r²SCAN run on wurtzite ZnO with Mg on 33.3% of the cation sites, (0001) film at +3% biaxial strain, one quasi-random Zn32Mg16O48 cell (remark: the same calculation in r2SCAN+rVV10 missed its lab check) finished: optical permittivity perpendicular to c = 3.68, optical permittivity along c = 3.72
optB88-vdW//rev-vdW-DF2 run on elementary step SiClI₃* + * → SiClI₂* + I* on tetragonal MoSi₂(112) with Si termination (remark: not checked against measurements; an adsorbate has partly split) finished: reaction energy (each species adsorbed separately) = -0.34 eV
ωB97X-D3(BJ) run on gaseous Te(tBu)2⁺, doublet, cation of: bis(tert-butyl)tellurium finished: Te-C distance (center to ligand) = 2.162 Å, C-Te-C angle = 108 degrees
HSE run on zincite (ZnO), vacancy–Mg complex (Vac(Zn)–Mg(Zn)), charge -1, spin 1/2, about Cs symmetry, nucleus: Zn with 4 O at 1.96 to 1.99 Å, 4.81 Å from the atom with the most spin, mean of 2 alike (remark: the sign means little, as η is near 1) finished: quadrupole coupling eQVzz/h of ⁶⁷Zn = -3.46 MHz, field-gradient asymmetry η = 1
HSE06-D3(BJ)//r2SCAN+rVV10 run on amorphous HfF4, reaction HfH3* + F* → Hf vacancy + HfH3F(g) at a top Hf atom (originally bonded to 6 F), 1.39 nm² cell (remark: not checked against measurements; includes a rearrangement of the surface; one site of one small amorphous model) finished: desorption energy of the etch product = 3.75 eV
detailed balance with unit sticking on optB88-vdW//rev-vdW-DF2 run on cyclic adsorbate cyclo[CH₂CH₂CH₂CHCH] on a Mo(110) slab (remark: the same calculation in rev-vdW-DF2 missed its lab check on binding energies) finished: log10 of the desorption rate constant in s⁻¹ (200 °C) = -0.7, log10 of the desorption rate constant in s⁻¹ (300 °C) = 2.5, log10 of the desorption rate constant in s⁻¹ (400 °C) = 4.8
harmonic transition-state theory on r2SCAN+rVV10//rev-vdW-DF2 run on bond-breaking step that turns adsorbed AlH₂F into adsorbed AlH₂ plus fluorine adatom on Al/Ir-terminated IrAl(110) (remark: the same calculation in rev-vdW-DF2 missed its lab check on barriers; the saddle has no imaginary mode on a rigid slab) finished: log10 of the reaction probability per collision from the gas (300 °C) = 0.0
harmonic transition-state theory on r2SCAN+rVV10//rev-vdW-DF2 run on *WO₂I₂ → *WOI₂ + *O over W(110) (remark: the same calculation in rev-vdW-DF2 missed its lab check on barriers) finished: log10 of the forward rate constant in s⁻¹ (200 °C) = 6.6, log10 of the forward rate constant in s⁻¹ (300 °C) = 7.7, log10 of the forward rate constant in s⁻¹ (400 °C) = 8.5, log10 of the backward rate constant in s⁻¹ (300 °C, per site at unit coverages) = 3.7, log10 of the reaction probability per collision from the gas (300 °C) = 0.0
r2SCAN+rVV10 run on one Mo atom on free-standing graphene with a six-atom hole (one ring) whose 6 rim atoms each carry one F, at the transition state for passing through (remark: the highest hop lies on one face, not in the crossing) finished: deformation energy of the sheet = 2.38 eV
r2SCAN ΔSCF on r2SCAN+rVV10 geometries run on amorphous SiO₂ after drying, with 1.4 free OH/nm² and exposed, strained Si centers, C atom (bonded to H, C and N; one of 2 alike) of intact adsorbed imidazole, 0.69 nm⁻² coverage (remark: not checked against measurements; one small patch, and a learned potential made the glass; the surface is metastable, as it has a lower form) finished: core-level C 1s binding-energy shift (relative to C bonded to H, C and N in gaseous imidazole, 1.37 and 1.37 Å from its heavy neighbours) = 1.81 eV, initial-state part of the C 1s shift (relative to C bonded to H, C and N in gaseous imidazole, 1.37 and 1.37 Å from its heavy neighbours) = 2.60 eV, final-state (screening) part of the C 1s shift (relative to C bonded to H, C and N in gaseous imidazole, 1.37 and 1.37 Å from its heavy neighbours) = -0.79 eV
HSE run on an adatom of Al on free-standing monolayer GaSe (remark: such sites, shapes and spins missed their lab check) finished: net spin moment (charge -1) = 0.0 μB, distance from the Al atom to its nearest neighbour, Se (charge -1) = 2.64 Å, height of the Al atom above the sheet's outer atomic plane (charge -1) = 1.98 Å, Bader charge of the Al atom (charge -1) = 0.78 e
transition-state theory on rev-vdW-DF2//r2SCAN+rVV10 run on pristine TiN(100), (2,4-dimethylpentadienyl)(ethylcyclopentadienyl)ruthenium adsorbed on a full inhibitor layer of 3-hexyne (bound by hexyne → C6H9* + ½ H2; 2.8 per nm²), less one molecule per cell,, 1.78 nm² surface unit cell, gas-phase pressure of 10 Pa (remark: not checked against measurements; its electronic state is in doubt; with estimated vibrations) finished: log10 of the equilibrium fractional coverage by the intact molecule, ignoring reactions (250 °C) = -8.0
HSE06 on r2SCAN geometries run on non-crystalline In–Ga–Zn oxide with [In]:[Ga]:[Zn] = 4:1:1, O atom (bonded to 1 In, 1 Ga and 1 Zn; 3.96 Å from the defect) at interstitial H (charge +1; as a hydroxyl; nearest metals In at 2.3 Å, In at 2.6 Å, Zn at 2.6 Å, In at 2.6 Å and In at 2.8 Å) (remark: such values missed their lab check; a learned potential made the glass) finished: quadrupole coupling C_Q of ¹⁷O = 5.15 MHz
HSE06 on r2SCAN geometries run on InGaZnO₄ with an amorphous structure, Ga atom (bonded to 4 O; 3.92 Å from the defect) at an O vacancy holding two H (charge 0; as two H on metals; the missing O was bonded to 3 In and 1 Zn; nearest metals In at 2.1 Å, In at 2.3 Å, Zn at 2.3 Å, In at 2.4 Å and Zn at 2.9 Å) (remark: such values missed their lab check; a learned potential made the glass; includes a lasting rearrangement of the glass) finished: quadrupole coupling C_Q of ⁷¹Ga = -7.9 MHz
DFT-LDA run on rutile TiO2 with 2 Al for Ti and 1 O vacancy in 8 formula units, lowest arrangement found, (110) film clamped to the lattice of SnO2, space group P1, the ideal rutile cell's axes a ≤ b, single domain at 0 K and fixed strain (remark: the same calculation in r2SCAN+rVV10 missed its lab check; the cell is polar, so this may be a frozen ferroelectric's response; undoped rutile TiO2 comes out much too soft) finished: permittivity between fields of ±1 MV/cm (normal to the film) = 44.6, polarization induced by 1 MV/cm (normal to the film, in the stiffer sense) = 3.63 μC/cm², energy density stored at 1 MV/cm (normal to the film, in the stiffer sense) = 1.77 J/cm³
r2SCAN + T-matrix and Boltzmann transport run on BN (F-43m), Na on B's site, charge +1, 3 unpaired electrons, no free-carrier scattering, 1e20 defects/cm³ (remark: this method missed its lab check on dopants that give free carriers; the defect's scattering is probably a little low; leaves out scattering by the defect's spin or reorientation) finished: lattice thermal conductivity at 300 K (free paths limited by boundaries to 20 nm) = 54.7 W/(m K), lattice thermal conductivity at 300 K (free paths limited by boundaries to 100 nm) = 131 W/(m K), lattice thermal conductivity at 300 K (free paths limited by boundaries to 1000 nm) = 223 W/(m K)